Li₂Sr(O₂)₂ (C2/m) by HSE → calculated least direct gap 5.05 eV, calculated band gap with spin-orbit coupling 5.05 eV, density 3.49 g/cm³, energy above competing phases 63 meV/atom
Ba₈ScHf₃Ta₄O₂₄ (Pm3̄m), compare: mixture by DFT-LDA → volume in LDA 13.52 Å³ per atom, formation energy in LDA -3.512 eV per atom